Q: What does r²SCAN give for a Ga atom (bonded to 4 O at 1.79 to 1.92 Å) in a-InGaZnO4 (cooling rate 3 K/ps) (defect-free, quenched sample 5) (remark: such values missed their lab check; a learned potential made the glass; the sign means little, as η is near 1)?
A: The ⁷¹Ga quadrupole coupling constant (C_Q) is -25.4 MHz and the quadrupole asymmetry parameter η is 0.92.